Simulation summary

r²SCAN predicts that Cu3O19Pa7 [No. 176] has a net spin moment of 0.0 μB per atom.
r²SCAN predicts that Pt2Sc [No. 141] has a crystal density of 14.78 g cm⁻³, an E_compound − E_competing phases of -27 meV/atom, a crystal binding energy relative to isolated atoms of 6.33 eV atom⁻¹ and a D(EF) of 0.35 per eV per atom.
r²SCAN gives Ba3Ir2O9 [R-3c] a net spin moment of 0.0 μB per atom.
r²SCAN gives the (001) CrGeS3SeTl surface [No. 2] an IP of 5.1 eV.
r²SCAN predicts that the (11-20) Al2Hf2Ir3LiRu2SiZr surface [No. 156] has a surface formation energy of 2.2 J m⁻².
r²SCAN predicts that Ga2Ge5Ni4 [No. 160] has a net spin moment of 0.0 μB per atom.
r²SCAN predicts that Ba3Cu4F3LaOSe4 [No. 2] has a V/N of 20 Å³ per atom.
HSE gives BaN4Si2Sr [No. 36] a calculated direct gap Eg^dir of 4.18 eV.
GGA-PBEsol gives Ba3Bi2O8 [R-3m] a heat of formation of -1.8 eV atom⁻¹.
HSE predicts that Si9Sn [No. 9] has a calculated band gap of 1.0 eV.
r2SCANh predicts that AgAsO5Pt [No. 15] has a V/N of 12 Å³ per atom.
r2SCANh gives Ca3Mg45N32 [No. 146] a calculated band gap of 2.6 eV.
r²SCAN gives Zr3Pt2CuIn2Sb [I-4m2] a shear modulus of elasticity of 65 GPa and a Young's modulus (Y) of 166 GPa.
r2SCAN+rVV10 predicts that NiCu2ZnSb2 [I212121] has a compression modulus of 109 GPa.
r2SCAN+rVV10 gives the (101) Ca2Sb2Zn surface [No. 122] a surface formation energy of 0.8 J m⁻².
HSE gives AlGaP2 [No. 115] a net spin moment of 0.0 μB per atom.